First-principles data

| Compound | System | Theory | Remark | ΔBE(O 1s) relative to the O mean in the defect-free film [eV] |
|---|---|---|---|---|
| a-InGaZnO4 model prepared by cooling at 3 K/ps | O atom (neighbours Ga at 1.86 Å (which has 4 O), Zn at 2.02 Å (4 O), Zn at 2.08 Å (4 O), Zn at 2.17 Å (4 O); 2.56 Å from the defect) at an O vacancy (charge +2; the missing O was bonded to 1 In and 2 Ga; nearest metals Ga at 2.4 Å, Zn at 2.7 Å, Ga at 2.7 Å, In at 2.8 Å and Zn at 2.8 Å) | r2SCAN ΔSCF | not checked against measurements; a learned potential made the glass; without the cell's charged background, about 0.2 eV higher per unit of positive charge | 0.53 |